formula	space group	theory	result
GaLa2Pt4Sb3	P-4m2, #115	r²SCAN	PDOS(E_F) of lanthanum 5d orbitals per eV per atom of La 0.49; PDOS(E_F) of lanthanum 4f orbitals per eV per atom of La 0.11; PDOS(E_F) of platinum 5d orbitals per eV per atom of Pt 0.22; PDOS(E_F) of gallium 4s orbitals per eV per atom of Ga 0.11; PDOS(E_F) of gallium 4p orbitals per eV per atom of Ga 0.29; PDOS(E_F) of antimony 5s orbitals per eV per atom of Sb 0.042
Ra2CaPaO6	C2/m	r²SCAN	PDOS(E_F) of radium 6d orbitals per eV per atom of Ra 0.042; PDOS(E_F) of calcium 3d orbitals per eV per atom of Ca 0.11; PDOS(E_F) of protactinium 6d orbitals per eV per atom of Pa 0.004; PDOS(E_F) of protactinium 5f orbitals per eV per atom of Pa 0.29; PDOS(E_F) of oxygen 2p orbitals per eV per atom of O 0.79
La2In2Si	Cmcm	r²SCAN	PDOS(E_F) of lanthanum 5d orbitals per eV per atom of La 0.67; PDOS(E_F) of lanthanum 4f orbitals per eV per atom of La 0.061; PDOS(E_F) of indium 5s orbitals per eV per atom of In 0.018; PDOS(E_F) of indium 5p orbitals per eV per atom of In 0.21; PDOS(E_F) of silicon 3p orbitals per eV per atom of Si 0.11
hafnium diarsenide	Pnma, #62	r²SCAN	PDOS(E_F) of hafnium 5d orbitals per eV per atom of Hf 0.12; PDOS(E_F) of arsenic 4s orbitals per eV per atom of As 0.010; PDOS(E_F) of arsenic 4p orbitals per eV per atom of As 0.056
ScY3Zn	Cmcm, #63	r²SCAN	PDOS(E_F) of yttrium 4d orbitals per eV per atom of Y 1.05; PDOS(E_F) of scandium 3d orbitals per eV per atom of Sc 0.88; PDOS(E_F) of zinc 3d orbitals per eV per atom of Zn 0.016
Bi2K2SSc2	I4/mmm, #139	r2SCAN+rVV10	PDOS(E_F) of scandium 3d orbitals per eV per atom of Sc 0.15; PDOS(E_F) of bismuth 6s orbitals per eV per atom of Bi 0.005; PDOS(E_F) of bismuth 6p orbitals per eV per atom of Bi 0.39; PDOS(E_F) of sulfur 3p orbitals per eV per atom of S 0.059
Ir2Mg6Rh	P-3m1, #164	r²SCAN	PDOS(E_F) of rhodium 4d orbitals per eV per atom of Rh 0.29; PDOS(E_F) of iridium 5d orbitals per eV per atom of Ir 0.37
Hf4Se	I-42d	r²SCAN	PDOS(E_F) of hafnium 5d orbitals per eV per atom of Hf 0.27; PDOS(E_F) of selenium 4p orbitals per eV per atom of Se 0.032
HfRh2Zr	Amm2, #38	r²SCAN	PDOS(E_F) of hafnium 5d orbitals per eV per atom of Hf 0.68; PDOS(E_F) of zirconium 4d orbitals per eV per atom of Zr 0.76; PDOS(E_F) of rhodium 4d orbitals per eV per atom of Rh 0.25
Sc2Rh3Ir3B4	P2/m	r²SCAN	PDOS(E_F) of scandium 3d orbitals per eV per atom of Sc 0.45; PDOS(E_F) of rhodium 4d orbitals per eV per atom of Rh 0.39; PDOS(E_F) of iridium 5d orbitals per eV per atom of Ir 0.15; PDOS(E_F) of boron 2p orbitals per eV per atom of B 0.13
La5Sn11	Immm	r²SCAN	PDOS(E_F) of lanthanum 5d orbitals per eV per atom of La 0.54; PDOS(E_F) of lanthanum 4f orbitals per eV per atom of La 0.081; PDOS(E_F) of tin 5s orbitals per eV per atom of Sn 0.035; PDOS(E_F) of tin 5p orbitals per eV per atom of Sn 0.35
VPd6Cu2	C2/m	r²SCAN	PDOS(E_F) of vanadium 3d orbitals per eV per atom of V 1.57; PDOS(E_F) of palladium 4d orbitals per eV per atom of Pd 0.53; PDOS(E_F) of copper 3d orbitals per eV per atom of Cu 0.15
ErCrB4	Pbam	r²SCAN	PDOS(E_F) of erbium 5d orbitals per eV per atom of Er 0.071; PDOS(E_F) of chromium 3d orbitals per eV per atom of Cr 0.092; PDOS(E_F) of boron 2p orbitals per eV per atom of B 0.011
AsHoS	Pnma, #62	r²SCAN	PDOS(E_F) of holmium 5d orbitals per eV per atom of Ho 0.003; PDOS(E_F) of arsenic 4s orbitals per eV per atom of As 0.002; PDOS(E_F) of arsenic 4p orbitals per eV per atom of As 0.016; PDOS(E_F) of sulfur 3p orbitals per eV per atom of S 0.001
GeLa2Pt5	Cm, #8	r²SCAN	PDOS(E_F) of lanthanum 5d orbitals per eV per atom of La 0.43; PDOS(E_F) of lanthanum 4f orbitals per eV per atom of La 0.051; PDOS(E_F) of platinum 5d orbitals per eV per atom of Pt 0.20; PDOS(E_F) of germanium 4s orbitals per eV per atom of Ge 0.067; PDOS(E_F) of germanium 4p orbitals per eV per atom of Ge 0.37
Co5IrMn6	Immm, #71	r²SCAN	PDOS(E_F) of manganese 3d orbitals per eV per atom of Mn 0.59; PDOS(E_F) of cobalt 3d orbitals per eV per atom of Co 0.64; PDOS(E_F) of iridium 5d orbitals per eV per atom of Ir 0.68